pristine TiN(100), reaction RuO4 → RuO3* + O* at a full inhibitor layer of 1-octanethiol (bound by OctSH → C8H17S* + ½ H2; 5.6 per nm²), less one molecule per cell,, 1.78 nm² cell, gas at 10 Pa / transition-state theory on optB88-vdW//r²SCAN+rVV10 (remark: not checked against measurements; from a constrained structure, not a true saddle; the product can fall back, so it assumes a further step that takes 1 s; the reference layer relaxed to a lower form; with estimated vibrations) / log10 of the net turnover frequency in s⁻¹ at 150 °C, neglecting competing reactions -8.3 / log10 of the net turnover frequency in s⁻¹ at 250 °C, neglecting competing reactions -6.6 / log10 of the net turnover frequency in s⁻¹ at 350 °C, neglecting competing reactions -5.4
amorphous MoO3 slab with a surface OH density of 4.1 per nm², modeling the native oxide on molybdenum, reaction Ru(tmm)(CO)3 → Ru(tmm)(CO)2* + CO (Ru(tmm)(CO)3 = tricarbonyl(trimethylenemethane)ruthenium) at a full inhibitor layer of ethanol (bound by EtOH + OH* → C2H5O* + H2O; 3.4 per nm²), 1.46 nm² cell, gas at 10 Pa / transition-state theory on r²SCAN+rVV10 (remark: not checked against measurements; a structure isn't fully relaxed; from a constrained structure, not a true saddle; one patch of a glass that a learned potential made; with estimated vibrations) / log10 of the net turnover frequency in s⁻¹ at 150 °C, neglecting competing reactions -13.4 / log10 of the net turnover frequency in s⁻¹ at 250 °C, neglecting competing reactions -10.8 / log10 of the net turnover frequency in s⁻¹ at 350 °C, neglecting competing reactions -9.0
non-crystalline SiO2 with 4.1 surface OH groups per square nanometer, reaction C7H5O2* + H* → PhCOOH at a full inhibitor layer of benzoic acid (bound by PhCOOH + OH* → C7H5O2* + H2O; 3.4 per nm²), 1.45 nm² cell / transition-state theory on r²SCAN+rVV10 (remark: this method missed its lab check on layers' densities and losses; an unconfirmed saddle; one patch of a glass that a learned potential made; the loss may only thin the layer; the slab has a lower form; with estimated vibrations) / log10 of the net turnover frequency in s⁻¹ at 150 °C, neglecting competing reactions -2.0 / log10 of the net turnover frequency in s⁻¹ at 250 °C, neglecting competing reactions 2.0 / log10 of the net turnover frequency in s⁻¹ at 350 °C, neglecting competing reactions 4.6 / log10 of the net turnover frequency in s⁻¹ at 450 °C, neglecting competing reactions 6.4
clean Mo(110), reaction MoCl5 → MoCl4* + Cl* at a full inhibitor layer of benzenethiol (bound by PhSH → C6H5S* + ½ H2; 2.0 per nm²), less one molecule per cell,, 1.54 nm² cell, gas at 10 Pa / transition-state theory on r²SCAN+rVV10 (remark: not checked against measurements; the product can fall back, so it assumes a further step that takes 1 s; with estimated vibrations) / log10 of the net turnover frequency in s⁻¹ at 250 °C, neglecting competing reactions 0.6 / log10 of the net turnover frequency in s⁻¹ at 400 °C, neglecting competing reactions 0.5 / log10 of the net turnover frequency in s⁻¹ at 550 °C, neglecting competing reactions 0.4
wurtzite CoO(0001) with 5.7 bridging OH per nm² (a model of cobalt's native oxide), reaction Ru(tmm)(CO)3 → Ru(tmm)(CO)2* + CO (Ru(tmm)(CO)3 = tricarbonyl(trimethylenemethane)ruthenium) at a full inhibitor layer of aniline (bound by aniline + OH* → C6H6N* + H2O; 3.6 per nm²), 1.40 nm² cell, gas at 10 Pa / transition-state theory on r²SCAN+rVV10 (remark: not checked against measurements; from a constrained structure, not a true saddle; with estimated vibrations) / log10 of the net turnover frequency in s⁻¹ at 150 °C, neglecting competing reactions -22.7 / log10 of the net turnover frequency in s⁻¹ at 250 °C, neglecting competing reactions -18.5 / log10 of the net turnover frequency in s⁻¹ at 350 °C, neglecting competing reactions -15.6
clean W(110), reaction [C4H9S]* + Hf(NMe2)4 → NMe2* + [C4H9S]Hf(NMe2)3 (Hf(NMe2)4 = tetrakis(dimethylamido)hafnium) at a full inhibitor layer of butanethiol (bound by BuSH → C4H9S* + ½ H2; 6.1 per nm²), less one molecule per cell,, 1.48 nm² cell, gas at 10 Pa / transition-state theory on optB88-vdW//r²SCAN+rVV10 (remark: not checked against measurements; from a constrained structure, not a true saddle; the final products' energy is unknown; the reference layer relaxed to a lower form; with estimated vibrations) / log10 of the net turnover frequency in s⁻¹ at 150 °C, neglecting competing reactions -65.2 / log10 of the net turnover frequency in s⁻¹ at 250 °C, neglecting competing reactions -54.1 / log10 of the net turnover frequency in s⁻¹ at 350 °C, neglecting competing reactions -46.5
amorphous WO3, OH coverage 4.1 nm⁻² (native WOx model), reaction O-H* + HfCl4 → O-HfCl3* + HCl at a full inhibitor layer of butylphosphonic acid (bound by BuPO3H2 + OH* → PC4H10O3* + H2O; 1.4 per nm²), less one molecule per cell,, 1.46 nm² cell, gas at 10 Pa / transition-state theory on optB88-vdW//r²SCAN+rVV10 (remark: not checked against measurements; one patch of a glass that a learned potential made; with estimated vibrations) / log10 of the net turnover frequency in s⁻¹ at 150 °C, neglecting competing reactions 4.2 / log10 of the net turnover frequency in s⁻¹ at 250 °C, neglecting competing reactions 4.1 / log10 of the net turnover frequency in s⁻¹ at 350 °C, neglecting competing reactions 4.0
clean Cu(111), reaction Si2Cl6 → Si2Cl5* + Cl* at a full inhibitor layer of aniline (bound by aniline → C6H6N* + ½ H2; 5.4 per nm²), 1.48 nm² cell, gas at 10 Pa / transition-state theory on rev-vdW-DF2//r²SCAN+rVV10 (remark: not checked against measurements; a surface atom is drawn up, over an unknown barrier; from a constrained structure, not a true saddle; its electronic state is in doubt; the final products' energy is unknown; with estimated vibrations) / log10 of the net turnover frequency in s⁻¹ at 250 °C, neglecting competing reactions -35.6 / log10 of the net turnover frequency in s⁻¹ at 400 °C, neglecting competing reactions -27.7 / log10 of the net turnover frequency in s⁻¹ at 550 °C, neglecting competing reactions -22.6